At the TASK level, Cd1 Se1 Te1 Zn1 (Pm) shows a theoretical max. energy gap near EF of 2.001 eV and a theoretical HOMO-LUMO gap of 2.001 eV. At the GGA-PBEsol level, CsKO₂ (cesium potassium oxide) (C2/c) shows a theoretical max. energy gap near EF of 2.124 eV and a theoretical HOMO-LUMO gap of 2.124 eV.